Computed values

## Cd₃Hg₂S₄Se in No. 119, (1 0 0) facet, 8.3 Å slab
Stillinger-Weber (force field) results
surface energy: 0.78 J/m^2

## MgAuZn₂ in No. 119, (1 0 0) facet, 12.2 Å slab
DFT-LDA results
remark: doubtful: it includes the strain energy of another functional's geometry
surface energy: 1.16 J/m^2

## Sr₂HgAsSb in No. 36, (1 0 0) facet, 4.6 Å slab
hybrid DFT (HSE06) results
surface energy: 0.63 J/m^2

## Au₈Ag₃Ga₂ in No. 65, (1 1 0) facet, 13.9 Å slab
PET-OMat-S (machine-learned potential) results
surface energy: 0.67 J/m^2

## Zr₃CoGe₂ in No. 62, (0 0 1) facet, 15.6 Å slab
HSE12 results
remark: doubtful: it includes the strain energy of another functional's geometry
surface energy: 1.94 J/m^2

## monoclinic Cu₂SiS₃, (0 1 0) facet, 11.0 Å slab
hybrid DFT (HSE06) results
remark: doubtful: it includes the strain energy of another functional's geometry
surface energy: 0.45 J/m^2

## MgRh₂ in No. 194, (101̄0) facet, 4.4 Å slab
DFT (PBEsol) results
surface energy: 1.86 J/m^2

## Rh₅Si₃ in No. 55, (0 1 0) facet, 5.1 Å slab
DFT (r2SCAN) results
surface energy: 2.02 J/m^2

## HfIn₂ in No. 65, (0 1 0) facet, 20.2 Å slab
AM05 results
remark: doubtful: it includes the strain energy of another functional's geometry
surface energy: 1.32 J/m^2

## ordered Mg₀.₂₅Zn₀.₇₅Te in No. 156, (112̄0) facet, 6.5 Å slab
DFT (PBEsol) results
surface energy: 0.31 J/m^2

## CsZnAs in No. 187, (112̄0) facet, 6.3 Å slab
DFT (PBEsol) results
surface energy: 0.37 J/m^2

## CrB4 in Pnnm, (001) surface, 5.7 Å film
DFT (PBEsol) results
surface energy: 3.49 J/m^2

## ordered Sn₀.₅Ge₀.₅O₂ in No. 109, (1 0 0) facet, 9.8 Å slab
DFT (r2SCAN) results
remark: doubtful: the cell isn't fully relaxed
surface energy: 1.18 J/m^2

## PtAuAg₂ in No. 12, (0 1 0) facet, 8.5 Å slab
hybrid DFT (HSE06) results
remark: doubtful: it includes the strain energy of another functional's geometry
surface energy: 1.15 J/m^2

## Ag₇Zn₂Ga₂ in No. 44, (0 1 0) facet, 17.6 Å slab
r²SCAN+SOC results
remark: doubtful: it includes the strain energy of another functional's geometry
surface energy: 0.88 J/m^2

## YAu in No. 63, (1 0 0) facet, 7.4 Å slab
DFT (PBEsol) results
surface energy: 1.28 J/m^2